DFT results

crystal & symmetry & system & method & remark & result \\
\hline
Mo7Nb & Cmmm & - & HSE06 & - & theoretical E_gap 0.00 eV \\
LuCuSe2 & C2/m & - & r2SCAN & - & E_f -1.37 eV/atom \\
AlSiP & P3m1 & uniaxially strained by -4.5% along [0001] & r2SCAN & - & cell length a 3.896 angstrom; unit-cell parameter c 9.091 angstrom; density 2.392 g/cm3; average nearest-neighbor distance ⟨d_NN⟩ 2.302 angstrom; minimum first-shell coordination distance d_min of Al 2.299 angstrom; distance from Al to its farthest first-shell neighbor 2.403 angstrom \\
SrCsH2F & P4/mmm & under 0.5 GPa pressure & PBEsol & - & lowest zone-center optical phonon frequency (negative if imaginary) 37.84 cm⁻¹; mean clamped-ion dielectric constant 3.067; static refractive index n(0) averaged over directions 1.751; birefringence Δn (n_e − n_o) -0.013 \\
MoKCs2Br6 & Fm-3m & - & HSE06 & without LO-TO splitting & highest phonon wavenumber at q = 0 (without LO–TO splitting) 224 cm⁻¹ \\
TlAu3Sc4 & R-3m & under 3 GPa pressure & PBEsol & - & average volume per atom 19.2 Å³/atom \\
In2Au2MgNa & P-3m1 & - & PBEsol & - & bulk modulus B 56 GPa \\
WLuSr2O6 & C2/m & - & PET-OMAD-S (machine-learned potential) & without LO-TO splitting & highest phonon wavenumber at q = 0 (without LO–TO splitting) 758 cm⁻¹ \\
AgTiB & Cmcm & - & PET-OMAD-S (machine-learned potential) & - & G_VRH 91.64 GPa; Young's modulus E in the Hill approximation 230.4 GPa; Poisson's ratio (Voigt–Reuss–Hill average) 0.257; longitudinal wave velocity of the polycrystalline aggregate 6.121 km/s; aggregate shear-wave velocity V_S 3.500 km/s; Debye temperature Θ_D from the average sound velocity 501.3 K \\
Sr2Ca2Cd2P2BiSb & Cm & using the Sr2Ca2Mg2P2BiSb cell parameters & r2SCAN & without LO-TO splitting & highest phonon wavenumber at q = 0 (without LO–TO splitting) 256 cm⁻¹ \\
Ga2InY3La3Ge3 & C2 & (001) biaxial strain, ε = +1.5% & HSE06 & - & average volume per atom 26.8 Å³/atom \\
BeSr3N2O & P4/mmm & - & TPSS & - & orientationally averaged effective hole mass (harmonic average) 0.703 mₑ \\
BaSr2CaSe4 & P2/m & -3% uniaxial strain along [100] & HSE06 & - & lowest zone-center optical phonon frequency (negative if imaginary) 62.40 cm⁻¹ \\
K2GeMoN4 & I-4 & - & MACE-MPA-0 (machine-learned potential) & - & G_VRH 18.28 GPa; Young's modulus E in the Hill approximation 49.15 GPa; c11 98.96 GPa; c12 21.75 GPa; c13 43.61 GPa; c33 61.33 GPa \\
TiHf4Sc & Amm2 & (100) biaxial strain, ε = +2.4% & TM & - & average volume per atom 22.0 Å³/atom \\
AlIn5N6 & Pmm2 & - & r²SCAN0 & - & theoretical E_gap 1.83 eV \\